crystal; symmetry; system; functional; remark; result
copper iodide; P4/nmm; +2% uniaxial strain along [110], other dimensions held; optB88-vdW; -; "strain energy 0.707 meV atom⁻¹; uniaxial tensile stress (negative in compression) 0.489 GPa"
In7P6As; R3m; +1.6% biaxial strain in the (0001) plane; PET-OMat-S (machine-learned potential); -; "strain energy 5.179 meV atom⁻¹; average in-plane stress (tensile positive) 1.882 GPa"
SnSi3O8; Cmmm; +1.2% uniaxial strain along [100]; DFT (PBEsol); -; "strain energy 1.686 meV atom⁻¹; uniaxial tensile stress (negative in compression) 5.436 GPa"
ZrSi2O6; C222; -3% biaxial strain in the (100) plane; DFT (PBEsol); -; "strain energy 13.83 meV atom⁻¹; average in-plane stress (tensile positive) -4.036 GPa"
Na6S5O; P3; +1% uniaxial strain along [1-100]; MACE-MPA-0 (machine-learned potential); -; "strain energy 0.248 meV atom⁻¹; uniaxial tensile stress (negative in compression) 0.352 GPa"
δ-AuSn; -; +1.5% shear strain between [0001] and [11-20]; PET-OMat-S (machine-learned potential); -; "strain energy 0.357 meV atom⁻¹; shear component of the stress tensor 0.313 GPa"
W3MoS8; P-6m2; +1% uniaxial strain along [1-100]; r2SCAN+rVV10; -; "strain energy 1.292 meV atom⁻¹; uniaxial tensile stress (negative in compression) 2.280 GPa"
PbSrTi2O6; P4mm; +3% uniaxial strain along [110], other dimensions held; rVV10; -; "strain energy 9.756 meV atom⁻¹; uniaxial tensile stress (negative in compression) 8.297 GPa"
In2Ga2P3As; R3m; +3% uniaxial strain along [0001], other dimensions held; DFT (r2SCAN); -; "strain energy 9.424 meV atom⁻¹; uniaxial tensile stress (negative in compression) 4.270 GPa"
BST50; Imm2; +2.4% uniaxial strain along [100]; rigid-ion Morse (force field); doubtful; "strain energy 5.073 meV atom⁻¹; uniaxial tensile stress (negative in compression) 5.394 GPa"
Ge3Si; Pmn21; +1.5% uniaxial strain along [001], other dimensions held; GFN1-xTB (tight binding); -; "strain energy 2.024 meV atom⁻¹; uniaxial tensile stress (negative in compression) 1.794 GPa"
ZrS3; P21/m; +2% biaxial strain in the (001) plane; GFN1-xTB (tight binding); doubtful: it relaxed to a cell whose proportions differ from the given one's by over 8%; "strain energy 5.014 meV atom⁻¹; average in-plane stress (tensile positive) 2.036 GPa"